## amorphous Al2O3 with 7.2 OH per nm², MoO2Cl2 adsorbed on a full inhibitor layer of methanethiol (bound by MeSH + OH* → CH3S* + H2O; 4.5 per nm²), 1.11 nm² cell
transition-state theory on r2SCAN+rVV10 results
remark: not checked against measurements; one patch of a glass that a learned potential made; the slab has a lower form; with estimated vibrations
Arrhenius desorption activation energy of the intact molecule at 400 °C: 0.99 eV
log10(A_des / s⁻¹) for molecular desorption at 400 °C: 17.3
base-10 logarithm of the rate constant for desorption of the intact molecule in s⁻¹ at 250 °C: 7.7
base-10 logarithm of the rate constant for desorption of the intact molecule in s⁻¹ at 400 °C: 9.9
base-10 logarithm of the rate constant for desorption of the intact molecule in s⁻¹ at 550 °C: 11.2

## non-crystalline SiO2 with 4.1 surface OH groups per square nanometer, 1-hexyne adsorbed, cell footprint 1.45 nm²
transition-state theory on ωB97M-V//r2SCAN+rVV10 results
remark: not checked against measurements; one patch of a glass that a learned potential made; the slab has a lower form
Arrhenius desorption activation energy of the intact molecule at 250 °C: 0.86 eV
base-10 logarithm of the rate constant for desorption of the intact molecule in s⁻¹ at 150 °C: 7.0
base-10 logarithm of the rate constant for desorption of the intact molecule in s⁻¹ at 250 °C: 9.0
base-10 logarithm of the rate constant for desorption of the intact molecule in s⁻¹ at 350 °C: 10.3
base-10 logarithm of the rate constant for desorption of the intact molecule in s⁻¹ at 450 °C: 11.2

## bare (0001) face of ruthenium, MoCl5 adsorbed on a full inhibitor layer of butanal (bound by butanal → C4H7O* + ½ H2; 3.8 per nm²), less one molecule per cell,, cell footprint 1.57 nm²
transition-state theory on r2SCAN+rVV10 results
remark: not checked against measurements; the inhibitors move aside, over an unknown barrier; with estimated vibrations
Arrhenius desorption activation energy of the intact molecule at 400 °C: 4.23 eV
log10(A_des / s⁻¹) for molecular desorption at 400 °C: 18.6
base-10 logarithm of the rate constant for desorption of the intact molecule in s⁻¹ at 250 °C: -22.2
base-10 logarithm of the rate constant for desorption of the intact molecule in s⁻¹ at 400 °C: -13.1
base-10 logarithm of the rate constant for desorption of the intact molecule in s⁻¹ at 550 °C: -7.3

## bare (110) face of tungsten, methanesulfonic acid adsorbed, cell footprint 1.13 nm²
transition-state theory on rev-vdW-DF2//r2SCAN+rVV10 results
remark: this method missed its lab check on desorption; a lower, reacted state exists
Arrhenius desorption activation energy of the intact molecule at 250 °C: 0.99 eV
base-10 logarithm of the rate constant for desorption of the intact molecule in s⁻¹ at 150 °C: 5.5
base-10 logarithm of the rate constant for desorption of the intact molecule in s⁻¹ at 250 °C: 7.7
base-10 logarithm of the rate constant for desorption of the intact molecule in s⁻¹ at 350 °C: 9.2
base-10 logarithm of the rate constant for desorption of the intact molecule in s⁻¹ at 450 °C: 10.3

## β-Si3N4(0001) surface with OH and NH densities of 6.0 and 6.0 nm⁻², respectively, ethanol adsorbed, cell footprint 1.50 nm²
transition-state theory on r2SCAN+rVV10 results
remark: not checked against measurements; the slab has a lower form
Arrhenius desorption activation energy of the intact molecule at 250 °C: 0.68 eV
log10(A_des / s⁻¹) for molecular desorption at 250 °C: 16.7
base-10 logarithm of the rate constant for desorption of the intact molecule in s⁻¹ at 150 °C: 8.6
base-10 logarithm of the rate constant for desorption of the intact molecule in s⁻¹ at 250 °C: 10.1
base-10 logarithm of the rate constant for desorption of the intact molecule in s⁻¹ at 350 °C: 11.2
base-10 logarithm of the rate constant for desorption of the intact molecule in s⁻¹ at 450 °C: 11.9

## non-crystalline HfO2 with 6.7 surface OH groups per square nanometer, tetrakis(ethylmethylamido)hafnium adsorbed on a full inhibitor layer of butylphosphonic acid (bound by BuPO3H2 + OH* → PC4H10O3* + H2O; 3.3 per nm²), less one molecule per cell,, cell footprint 1.19 nm²
transition-state theory on ωB97M-V//r2SCAN+rVV10 results
remark: not checked against measurements; one patch of a glass that a learned potential made; with estimated vibrations
Arrhenius desorption activation energy of the intact molecule at 250 °C: 1.42 eV
base-10 logarithm of the rate constant for desorption of the intact molecule in s⁻¹ at 150 °C: 3.5
base-10 logarithm of the rate constant for desorption of the intact molecule in s⁻¹ at 250 °C: 6.7
base-10 logarithm of the rate constant for desorption of the intact molecule in s⁻¹ at 350 °C: 8.9